First-principles data

r2SCAN meta-GGA run on amorphous GaZnO_x (Ga/Zn = 1/5), Zn atom (bonded to 5 O; 3.95 Å from the defect) at an O vacancy holding one H (charge -1; as H on metal; the missing O was bonded to 2 Ga and 1 Zn; nearest metals Ga at 1.6 Å, Zn at 2.0 Å, Ga at 2.9 Å, Zn at 3.0 Å and Zn at 3.3 Å) (remark: not checked against measurements; a learned potential made the glass; metals trap two of the electrons, and in HSE06 such forms are almost never as stable as charge +1; without the cell's charged background, about 0.2 eV higher per unit of positive charge; with the core hole its sign may differ) finished: initial-state Zn 1s core-level shift (CLS) from the mean Zn binding energy in the defect-free film = -0.08 eV, Zn 1s BE shift (initial state only, same atom, defective minus pristine) = 0.05 eV
LDA + Landauer transport run on C54 TiSi2 (101) twin boundary with Mn substituting for Si, 1.24 solute atoms per nm², with a the shortest axis and c the longest (remark: the same calculation in r2SCAN missed its lab check on pure metals' clean boundaries; what a magnetic solute adds depends strongly on the functional; may not be converged) finished: segregation-induced change in GB specific resistance = 0.202 fΩ m², specific resistance = 1.18 fΩ m², average reflection probability R = 43.1 %, area-normalised Landauer conductance, G/A = 0.3653 ×10¹⁵ S/m²
r2SCAN meta-GGA run on ZrSi2 [Cmcm], free-standing 0.84 nm diameter [001] nanowire, 12 atoms per repeat, as Zr4Si8 (remark: not checked against measurements; magnetic here, unlike the bulk, perhaps spuriously) finished: energy per atom relative to the bulk crystal at 0 K = 1.002 eV atom⁻¹, (E − E_bulk)/A at 0 K (A the nominal surface area) = 2.00 J m⁻²
HISS + one-dimensional multiphonon theory with HSE06 coupling run on bixbyite indium sesquioxide [No. 206], Tc_{In} center, on In bonded to 6 O at 2.19 Å on average, magnetization 1 μB per cell at charge +3 and 2 μB per cell at charge +2 (remark: other routes probably dominate; depends on where the coupling is taken; such values missed their lab check badly, and real capture can be far faster) finished: direct multiphonon-emission cross section for conduction-band electron capture at 300 K, q = +3 = 6.5e-20 cm²
ωB97M-V/SMD//B3LYP-D4 with no outer waters run on aqueous conversion of [Ca(HSO4)(H2O)7]⁺ (square antiprismatic, singlet, ligand bound by 1 sulfuryl O, protonated at sulfuryl O) to [Ca(HSO4)(H2O)6]⁺ (dodecahedral, singlet, ligand bound by 2 sulfuryl O, protonated at sulfuryl O), balanced by liquid water; ligand, in any protonation state: sulfate (remark: not checked against measurements) finished: ΔG° at 25 °C = 0.9 kJ mol⁻¹
r2SCAN meta-GGA run on CoSi(001) (B20) / TiN(111) (B1, N-terminated, 7 atomic planes) / CoSi(001) (B20) stack, stack listed bottom to top, 5:12:5 surface unit cells, maximum strain 2.4%, twist between close-packed rows of successive crystals 7° then 7° (remark: this method missed its lab check; an idealized interface) finished: W_ad at the lower CoSi/TiN interface = 1.66 J m⁻²
harmonic transition-state theory on optB88-vdW//rev-vdW-DF2 run on the reaction SiFI2* → SiI2* + F* on Mo/Si-terminated tetragonal MoSi2(110) (remark: the same calculation in rev-vdW-DF2 missed its lab check on barriers) finished: log10 of the forward rate constant in s⁻¹ at 200 °C = -2.0, log10 of the forward rate constant in s⁻¹ at 300 °C = 0.6, log10 of the forward rate constant in s⁻¹ at 400 °C = 2.4, log10 of the reverse reaction rate per site in s⁻¹ at unit coverages and 300 °C = 6.2
r2SCAN+rVV10 run on bare Ge(100), with buckled dimers (p(2×2)), surface Ge atom (bonded to 3 Ge, and to C of the adsorbate; 0.5 Å below the adsorbate-free surface's top heavy atom) beside intact adsorbed hexafluorobutadiene, coverage 0.78 per nm² finished: lower end of the Ge–Ge bond-length range = 2.44 Å, longest Ge-Ge bond distance = 2.51 Å, distance from surface Ge to the bonded C atom of the adsorbate = 2.03 Å
PBEsol on HSE06 geometries run on rutile titania, Y_{Ti} center, q = 0, S = 1/2, approximately C1 symmetry finished: summed spin population Σρ(O) = 1.10 electrons, summed spin population Σρ(Ti) = -0.10 electrons, summed spin population Σρ(Y) = 0.00 electrons
optB88-vdW//rev-vdW-DF2 run on the reaction SiI2N(CH3)2* → SiIN(CH3)2* + I* on Si/Ti-terminated Ti5Si3(0001) (remark: the same calculation in rev-vdW-DF2 missed its lab check; the program warned about an electronic state) finished: forward activation barrier from the adsorbed reactant = 0.67 eV
r2SCAN with semicore states run on a-In–Ga–Zn–O with cation ratio In:Ga:Zn = 2:1:3, In atom (bonded to 6 O at 2.14 to 2.27 Å), quenched, defect-free, sample ID 4 (remark: such values missed their lab check, which had only other elements; a learned potential made the glass) finished: ¹¹⁵In quadrupolar coupling constant C_Q = -112 MHz
GGA-PBEsol run on a single W adatom on Ru(0001) with Pt in a quarter of its top layer (remark: not checked against measurements; the added element's arrangement is assumed) finished: minimum activation energy for surface diffusion by hopping = 1.283 eV
harmonic transition-state theory on r2SCAN+rVV10//rev-vdW-DF2 run on the reaction Al(CH3)3* → Al(CH3)2* + CH3* on Rh(211) precovered with 5.6 Cl per nm², 1.07 nm² cell (remark: the same calculation in rev-vdW-DF2 missed its lab check on clean surfaces' barriers; the saddle has no imaginary mode on a rigid slab; the layer rearranges into a higher form than its reference, and a lower one may exist; the slab's lower magnetic state isn't used; may be too fast, as any rise to the separated fragments isn't counted) finished: log10 γ (reaction probability per gas-phase collision with the surface, no blocking by the layer, 300 °C) = 0.0
DD-r2SCAN run on rutile tin dioxide, substitutional rhenium impurity at the tin site, net spin 2 μB at charge +1 and 3 μB at charge 0 finished: (+/0) defect level above the top of the valence band = 2.83 eV, (+/0) defect level below the bottom of the conduction band = 1.16 eV
rev-vdW-DF2 run on reaction Ir(acac)(CO)2* → Ir(acac)(CO)* + CO* on Ir(111) precovered with 2.5 acac per nm², 1.61 nm² cell, acac: acetylacetonate (remark: this method missed its lab check on clean surfaces' barriers) finished: forward activation barrier from the adsorbed reactant = 0.16 eV, transition-state energy referenced to the vapor-phase reactant = -1.32 eV, transition-state destabilisation relative to the clean surface, both energies referenced to the gas (positive = less stable) = 1.25 eV
harmonic transition-state theory on RPBE//rev-vdW-DF2 run on reaction Si2H6* + Cl* → SiH3SiH2* + HCl* on Si-terminated TaSi2(10-12) precovered with 9.2 Cl per nm², 1.53 nm² surface supercell (remark: the surface itself rearranges; the layer rearranges into a higher form than its reference, and a lower one may exist; the layer has a lower arrangement that the search missed; the barrier may be too high, as the path starts above the reactants' lowest state; may include a further rebuilding of the surface; the layer is metastable) finished: log10 of the reverse reaction rate per site in s⁻¹ at unit coverages and 300 °C = -12.4